When MoWSSe3 (space group P3m1) is calculated with rev-vdW-DF2, the ΔE_f is -0.70 eV atom⁻¹.